First-principles data

bare (0001) surface of α-Al$_2$O$_3$, surface Al atom (bonded to 3 O, and to O of the adsorbate; 0.2 Å above the adsorbate-free surface's top heavy atom) beside intact adsorbed acetylacetone (enol), coverage 0.73 per nm² by HSE06 ΔSCF on r2SCAN+rVV10 geometries (remark: its calibration, in a metal, may not carry over; at best metastable, as a reacted form is lower) → Al 2p3/2 core ionization energy (relative to the vacuum level of the surface with no adsorbate, calibrated using one experimental peak) 79.07 eV